First-principles data

At the rVV10 level, an atomically thin sheet of monoclinic Bi2Sb4S4Te5 (Cm, no. 8) (2 layers) (remark: doubtful) shows an electron affinity of 4.89 eV.
At the r²SCAN+SOC level, the (1 1 0) surface of tetragonal La2AsTe (P4/mmm, no. 123) (15.6 Å film) shows a surface energy of 0.49 J/m².
At the r²SCAN+D3(BJ) level, an iodine substitutional on selenium (site 5 of 5) in monoclinic Hf3Pt2Se10 (C2/m, no. 12) (3.33% I) shows a lattice constant a of 13.89 Å, a lattice constant b of 3.737 Å, a lattice constant c of 14.10 Å, a mean distance from the doped site to its 3 nearest neighbours of 2.901 Å and a change in volume per atom of 0.702 %.
At the DFT-PBEsol level, a neutral S interstitial in Sc3SiS2 (Immm) (30-atom cell) shows a density of states within about 0.4 eV of the Fermi level of 0.358 states/eV per atom.
At the DFT-r2SCAN level, the (110) surface of Mg2Sc2MnS6 (C2/m) (5.2 Å film) shows an electron affinity of 3.88 eV.
According to DD-RSH-CAM, Zn5S3Se2 (C2) has a calculated band gap of 3.47 eV.
At the DFT-HSE06 level, a gallium substitutional on niobium in trigonal NbS (niobium monosulfide) (P3m1, no. 156) (1 in 18) shows a substitution energy of 2.38 eV.
According to DFT (LDA), the (1 1 0) surface of cubic NH4At (P-43m, no. 215) (15.4 Å film) (remark: doubtful: it includes the strain energy of another functional's geometry) has a surface energy of 0.21 J/m².
According to DFT-HSE06, SnSTe (R3m) has a density of states within about 0.4 eV of the Fermi level of 0.152 states/eV per atom.
According to DFT-HSE06, a (001) thin film of ZrAg4 (about 14 Å thick ({110} on the underlying cubic axes), with Au for the outermost Ag) has a work function of 3.90 eV.
At the DFT-PBEsol level, a neutral Sn vacancy in Co3BSn (Pm-3m) (35-atom cell) shows a density of states within about 0.4 eV of the Fermi level of 0.873 states/eV per atom, a spin polarisation near the Fermi level of -16.44 %, a net spin moment of the cell of 4.745 μB and a largest spin moment on one atom of 0.342 μB.
According to r²SCAN+D3(BJ), monoclinic Bi2SSeTe (C2/m, no. 12) has a mean electron effective mass of 0.15 electron masses.
At the SevenNet-0 (machine-learned potential) level, trigonal CsKTeSe (P3m1, no. 156) shows an elastic constant C44 of 6.90 GPa, a Poisson's ratio (Hill average) of 0.273, a longitudinal speed of sound in a polycrystal of 2.269 km/s, a transverse speed of sound in a polycrystal of 1.267 km/s and an elastic Debye temperature of 117.5 K.
According to DFT-PBEsol, Cd2SnGeAs4 (I-42m) has an elastic constant C33 of 82.67 GPa, an elastic constant C44 of 31.99 GPa, a Poisson's ratio (Hill average) of 0.320, a longitudinal speed of sound in a polycrystal of 3.971 km/s, a transverse speed of sound in a polycrystal of 2.043 km/s and an elastic Debye temperature of 228.6 K.
According to r²SCAN+D3(BJ)-ATM, Mg4AgIn5 (P4/mmm) has a density of states within about 0.4 eV of the Fermi level of 0.356 states/eV per atom.
At the DFT-PBEsol level, the (1 0 1) surface of tetragonal Fe8Sn (I4/mmm, no. 139) (12.9 Å film) shows a work function of 4.08 eV.
At the DFT (LDA) level, the (010) surface of Pb4SnS4Se (Cm) (4.2 Å film) (remark: doubtful: it includes the strain energy of another functional's geometry) shows a surface energy of 0.39 J/m².
At the r²SCAN+rVV10 level, the (1 1 0) surface of orthorhombic Zr3CAs (Cmcm, no. 63) (13.3 Å film) shows a surface energy of 2.54 J/m².
According to PBEsol+DMFT, the neutral oxygen self-interstitial in cubic BaSrCoWO6 (F-43m, no. 216) (40-atom cell) (remark: not the ground state) has a largest lasting moment of a d shell in the paramagnet of 2.847 μB and a largest instantaneous moment of a d shell of 2.882 μB.
According to PBEsol+D3(BJ), monoclinic NaAg2Tl3S6 (C2/m, no. 12) (remark: doubtful: it includes the strain energy of another functional's geometry) has a formation energy of -0.36 eV per atom.
At the SevenNet-0 (machine-learned potential) level, the (11-20) surface of trigonal Fe2Co3Pd3 (P3m1, no. 156) (5.3 Å film) shows a surface energy of 1.58 J/m².
According to DFT-PBEsol, the (0 0 1) surface of monoclinic MnSbTe (P21/c, no. 14) (8.9 Å film) (remark: doubtful) has a work function of 4.66 eV.
According to r²SCAN+D3(BJ), a thallium substitutional on gallium in monoclinic Pt4Zn3Ga (C2/m, no. 12) (1 in 4) has a density of states within about 0.4 eV of the Fermi level of 0.207 states/eV per atom.
At the DFT-HSE06 level, the (110) surface of Cs3CoH6 (Fm-3m) (12.4 Å film) shows an electron affinity of 1.15 eV.
According to DFT-PBEsol, hexagonal TaFeB4 (P6/mmm, no. 191) has a bulk modulus of 323 GPa.
According to DFT-r2SCAN, a neutral Al-on-Zr antisite (site 1 of 3) in Zr3CrAl2C2 (P3m1) (32-atom cell) has a density of states within about 0.4 eV of the Fermi level of 0.381 states/eV per atom, a spin polarisation near the Fermi level of 10.65 %, a net spin moment of the cell of 8.018 μB and a largest spin moment on one atom of 2.234 μB.
At the DFT-r2SCAN level, the (1 0 1) surface of tetragonal Ca2Rh (I4/mcm, no. 140) (9.2 Å film) shows a mean distance to the nearest neighbour of 2.801 Å, a distance between the film's outermost nuclei of 7.691 Å and a shortest distance between two atoms of 2.657 Å.
According to DFT-PBEsol, the (1 0 0) surface of orthorhombic ordered Cd0.5Hg0.5S (Pna21, no. 33) (7.2 Å film) has an ionization potential of 5.73 eV.
At the PET-MAD-S 1.6 (machine-learned potential) level, a neutral strontium vacancy (5-fold site) in hexagonal Sr5Ga5Bi (P-6m2, no. 187) (33-atom cell, from the pure elements) shows a formation energy of 1.60 eV.
According to DFT-HSE06, the (010) surface of Al3BNP3 (Cm) (8.7 Å film) has a mean distance to the nearest neighbour of 1.944 Å, a distance between the film's outermost nuclei of 8.020 Å and a shortest distance between two atoms of 1.423 Å.
According to DFT (LDA), neutral interstitial hydrogen in trigonal RbNaIrF6 (P312, no. 149) (27-atom cell, from the pure elements) (remark: doubtful: it includes the strain energy of another functional's geometry) has a formation energy of -0.76 eV.
At the DFT-HSE06 level, monoclinic PdAg4Sn (C2/m, no. 12) shows a calculated band gap of 0.00 eV.